{"compound": "ordered Mg0.5Cd0.5Te", "space_group": "R3m", "system": "positive charge carriers (holes)", "method": "r2SCAN + spin-orbit coupling", "Seebeck coefficient at 300 K and a carrier concentration of 1e+18 cm⁻³ [uV/K]": 450, "Seebeck coefficient at 300 K and a carrier concentration of 1e+19 cm⁻³ [uV/K]": 264, "Seebeck coefficient at 300 K and a carrier concentration of 1e+20 cm⁻³ [uV/K]": 128, "Seebeck coefficient at 300 K and a carrier concentration of 1e+21 cm⁻³ [uV/K]": 34}
{"compound": "BaMgH4", "space_group": "Cmcm", "system": "positive charge carriers (holes)", "method": "r2SCAN + spin-orbit coupling", "Seebeck coefficient at 300 K and a carrier concentration of 1e+18 cm⁻³ [uV/K]": 426, "Seebeck coefficient at 300 K and a carrier concentration of 1e+19 cm⁻³ [uV/K]": 234, "Seebeck coefficient at 300 K and a carrier concentration of 1e+20 cm⁻³ [uV/K]": 82, "Seebeck coefficient at 300 K and a carrier concentration of 1e+21 cm⁻³ [uV/K]": 22}
{"compound": "LiScO2", "space_group": "I41/amd", "system": "electron transport", "method": "r2SCAN + spin-orbit coupling", "Seebeck coefficient at 300 K and a carrier concentration of 1e+18 cm⁻³ [uV/K]": -476, "Seebeck coefficient at 300 K and a carrier concentration of 1e+19 cm⁻³ [uV/K]": -281, "Seebeck coefficient at 300 K and a carrier concentration of 1e+20 cm⁻³ [uV/K]": -111, "Seebeck coefficient at 300 K and a carrier concentration of 1e+21 cm⁻³ [uV/K]": -51}
{"compound": "Ca3Ga2As4", "space_group": "Pnnm", "system": "positive charge carriers (holes)", "method": "HSE06 + spin-orbit coupling", "Seebeck coefficient at 300 K and a carrier concentration of 1e+18 cm⁻³ [uV/K]": 330, "Seebeck coefficient at 300 K and a carrier concentration of 1e+19 cm⁻³ [uV/K]": 157, "Seebeck coefficient at 300 K and a carrier concentration of 1e+20 cm⁻³ [uV/K]": 64, "Seebeck coefficient at 300 K and a carrier concentration of 1e+21 cm⁻³ [uV/K]": 31}
{"compound": "Ba3Sc2O6", "space_group": "I4/mmm", "system": "positive charge carriers (holes)", "method": "r2SCAN + spin-orbit coupling", "Seebeck coefficient at 300 K and a carrier concentration of 1e+18 cm⁻³ [uV/K]": 586, "Seebeck coefficient at 300 K and a carrier concentration of 1e+19 cm⁻³ [uV/K]": 388, "Seebeck coefficient at 300 K and a carrier concentration of 1e+20 cm⁻³ [uV/K]": 198, "Seebeck coefficient at 300 K and a carrier concentration of 1e+21 cm⁻³ [uV/K]": 78}
{"compound": "In4B6O15", "space_group": "R3", "system": "electron transport", "method": "HSE06 + spin-orbit coupling", "Seebeck coefficient at 300 K and a carrier concentration of 1e+18 cm⁻³ [uV/K]": -415, "Seebeck coefficient at 300 K and a carrier concentration of 1e+19 cm⁻³ [uV/K]": -223, "Seebeck coefficient at 300 K and a carrier concentration of 1e+20 cm⁻³ [uV/K]": -75}
{"compound": "PdO2", "space_group": "Pnnm", "system": "electron transport", "method": "r2SCAN + spin-orbit coupling", "remark": "The undoped crystal's own electrons and holes change the coefficient by 10 μV/K or more up to 10²⁰ per cm³ at 600 K and up to 10²⁰ at 900 K, and the second set's often at heavier doping and lower temperature too. Those values hang on the gap, and on giving electrons and holes the same relaxation time. r2SCAN usually makes a gap too narrow. HSE06 gives these bands a gap of 1.41 eV", "Seebeck coefficient at 300 K and a carrier concentration of 1e+18 cm⁻³ [uV/K]": -695, "Seebeck coefficient at 300 K and a carrier concentration of 1e+19 cm⁻³ [uV/K]": -501, "Seebeck coefficient at 300 K and a carrier concentration of 1e+20 cm⁻³ [uV/K]": -306, "Seebeck coefficient at 300 K and a carrier concentration of 1e+21 cm⁻³ [uV/K]": -135}
{"compound": "Mo2Se3S", "space_group": "P3m1", "system": "electrons", "method": "HSE06 + spin-orbit coupling", "Seebeck coefficient at 300 K and a carrier concentration of 1e+18 cm⁻³ [uV/K]": -521, "Seebeck coefficient at 300 K and a carrier concentration of 1e+19 cm⁻³ [uV/K]": -324, "Seebeck coefficient at 300 K and a carrier concentration of 1e+20 cm⁻³ [uV/K]": -142, "Seebeck coefficient at 300 K and a carrier concentration of 1e+21 cm⁻³ [uV/K]": -59}
{"compound": "Mg6Bi2AsN", "space_group": "Fm-3m", "system": "holes", "method": "r2SCAN + spin-orbit coupling", "remark": "The undoped crystal's own electrons and holes change the coefficient by 10 μV/K or more up to 10¹⁸ per cm³ at 600 K and up to 10¹⁹ at 900 K, and the second set's often at heavier doping and lower temperature too. Those values, of which some even have their sign reversed, hang on the gap, and on giving electrons and holes the same relaxation time. r2SCAN usually makes a gap too narrow. HSE06 gives these bands a gap of 0.39 eV", "Seebeck coefficient at 300 K and a carrier concentration of 1e+18 cm⁻³ [uV/K]": 390, "Seebeck coefficient at 300 K and a carrier concentration of 1e+19 cm⁻³ [uV/K]": 203, "Seebeck coefficient at 300 K and a carrier concentration of 1e+20 cm⁻³ [uV/K]": 70, "Seebeck coefficient at 300 K and a carrier concentration of 1e+21 cm⁻³ [uV/K]": 53}
{"compound": "ordered Sr0.75Ca0.25Te", "space_group": "Cmmm", "system": "electron transport", "method": "r2SCAN + spin-orbit coupling", "Seebeck coefficient at 300 K and a carrier concentration of 1e+18 cm⁻³ [uV/K]": -484, "Seebeck coefficient at 300 K and a carrier concentration of 1e+19 cm⁻³ [uV/K]": -289, "Seebeck coefficient at 300 K and a carrier concentration of 1e+20 cm⁻³ [uV/K]": -116, "Seebeck coefficient at 300 K and a carrier concentration of 1e+21 cm⁻³ [uV/K]": -29}
{"compound": "Ba3Ti2O7", "space_group": "I4/mmm", "system": "electrons", "method": "HSE06 + spin-orbit coupling", "Seebeck coefficient at 300 K and a carrier concentration of 1e+18 cm⁻³ [uV/K]": -520, "Seebeck coefficient at 300 K and a carrier concentration of 1e+19 cm⁻³ [uV/K]": -323, "Seebeck coefficient at 300 K and a carrier concentration of 1e+20 cm⁻³ [uV/K]": -143, "Seebeck coefficient at 300 K and a carrier concentration of 1e+21 cm⁻³ [uV/K]": -26}
{"compound": "InSiS3", "space_group": "C2/m", "system": "holes", "method": "r2SCAN + spin-orbit coupling", "Seebeck coefficient at 300 K and a carrier concentration of 1e+18 cm⁻³ [uV/K]": 682, "Seebeck coefficient at 300 K and a carrier concentration of 1e+19 cm⁻³ [uV/K]": 484, "Seebeck coefficient at 300 K and a carrier concentration of 1e+20 cm⁻³ [uV/K]": 287, "Seebeck coefficient at 300 K and a carrier concentration of 1e+21 cm⁻³ [uV/K]": 103}
{"compound": "Zn4B6O12Te", "space_group": "I-43m", "system": "electrons", "method": "r2SCAN + spin-orbit coupling", "Seebeck coefficient at 300 K and a carrier concentration of 1e+18 cm⁻³ [uV/K]": -387, "Seebeck coefficient at 300 K and a carrier concentration of 1e+19 cm⁻³ [uV/K]": -198, "Seebeck coefficient at 300 K and a carrier concentration of 1e+20 cm⁻³ [uV/K]": -61}
{"compound": "Sr2Ti7O16", "space_group": "R-3", "system": "electrons", "method": "r2SCAN + spin-orbit coupling", "remark": "The electrons are so heavy that they may hop rather than move in bands, which the calculation assumes", "Seebeck coefficient at 300 K and a carrier concentration of 1e+18 cm⁻³ [uV/K]": -819, "Seebeck coefficient at 300 K and a carrier concentration of 1e+19 cm⁻³ [uV/K]": -621, "Seebeck coefficient at 300 K and a carrier concentration of 1e+20 cm⁻³ [uV/K]": -423, "Seebeck coefficient at 300 K and a carrier concentration of 1e+21 cm⁻³ [uV/K]": -225}
{"compound": "beta-NaFeO2-type MgSnN2", "system": "positive charge carriers (holes)", "method": "HSE06 + spin-orbit coupling", "Seebeck coefficient at 300 K and a carrier concentration of 1e+18 cm⁻³ [uV/K]": 529, "Seebeck coefficient at 300 K and a carrier concentration of 1e+19 cm⁻³ [uV/K]": 334, "Seebeck coefficient at 300 K and a carrier concentration of 1e+20 cm⁻³ [uV/K]": 163, "Seebeck coefficient at 300 K and a carrier concentration of 1e+21 cm⁻³ [uV/K]": 85}
{"compound": "CsBeF3", "space_group": "Pnma", "system": "electron transport", "method": "r2SCAN + spin-orbit coupling", "Seebeck coefficient at 300 K and a carrier concentration of 1e+18 cm⁻³ [uV/K]": -410, "Seebeck coefficient at 300 K and a carrier concentration of 1e+19 cm⁻³ [uV/K]": -219, "Seebeck coefficient at 300 K and a carrier concentration of 1e+20 cm⁻³ [uV/K]": -72}